First-principles data

crystal; system; method; remark; harmonic wavenumber [cm-1]
(2×1) phase of H-covered Si(001); "band of the Ge-B stretch of BH2 bonded to two Ge (mixed with the skeletal bend at Ge bonded to B, Ge and two Si; the lower in wavenumber of 2 such; one mode per cell) at the reacting site after the step BH3(g) + H* → BH2* + H2(g) (at a surface Ge atom next to Ge), 2.4 nm² cell"; PBEsol; the product may have lower forms; 371